First-principles data

At the r2SCAN+rVV10 level, a neutral vacancy on the Mo sublattice (next to 4 Se and 2 Te) in TaMoSe<sub>3</sub>Te (space group Pmm2) (supercell size: 24 atoms, reference: pure elements) (remark: doubtful: the cells may differ in a second way, such as a distortion that only some of them made, so their differences needn't come from the stated change) shows an energy of formation of 2.8 eV.

According to r2SCAN, LaNiSiN(100) (space group P4/nmm) (t<sub>film</sub> = 9.5 Å) has a density of electronic states g(E) within roughly 0.2 eV on either side of the Fermi level of 0.500 states/eV per atom.

At the r2SCAN level, neutral antisite As on the Te sublattice in a sheet of TeAsCl (36-site supercell) (remark: doubtful) shows a vacuum work function of 7.0 eV.

At the r2SCAN level, Br-site Te (23-fold site) in Sr<sub>7</sub>H<sub>12</sub>Br<sub>2</sub> (space group P-6) (1 out of 4) shows a unit-cell edge length a of 10.04 Å, a length of lattice vector c of 4.061 Å, a doped-site bond distance d<sub>avg</sub>, averaged over the 23 nearest neighbours of 3.521 Å and a volume change per atom of 1.320 %.